At the r²SCAN level, the 193Ir Mössbauer spectrum of VCrNiIr (Pmmm) shows a quadrupole splitting (Ir) of -0.80 mm/s, a field gradient Vzz (Ir) of -4.98 ×10²¹ V/m² and a field gradient's asymmetry (Ir) of 0.48.
At the r2SCAN+rVV10 level, GaAsSeS3 (P1) shows a rms displacement at 298 K (Se, a) of 0.102 Å, a rms displacement at 298 K (Se, b) of 0.127 Å, a rms displacement at 298 K (Se, c) of 0.140 Å, a rms displacement at 298 K (S, a) of 0.118 Å, a rms displacement at 298 K (S, b) of 0.115 Å and a rms displacement at 298 K (S, c) of 0.116 Å.